formula & case & functional & remark & Cd magnetic moment (Hirshfeld) [μB] & total spin moment of the cell [μB] \\
\hline
single Cd atom on suspended single-layer 1T-HfS₂ with one V_S in the top face & transition state for permeation through the layer & r2SCAN+rVV10 & the spin state depends on the k-mesh & 0.00 & 0.0 \\